Simulation summary

Q: What does r2SCAN meta-GGA give for CaCo₂Si₂ (I4/mmm) (+2% uniaxial strain along [110])?
A: The calculated band gap E_g is 0.00 eV.